DFT results

Formula  System  Theory  Remark  ΔM_spin of the FM slab upon adsorption [μB per molecule]
bare Ni(111) surface  ordered monolayer of the phosphonic acid C6H7O3P (R-PO(OH)2 → RPO3* + H2, R = phenyl), 4.81 molecules per square nanometre, with 2 in the computational cell  BEEF-vdW on rev-vdW-DF2 geometries  not checked against measurements; uncertain by about 0.2 μB  0.7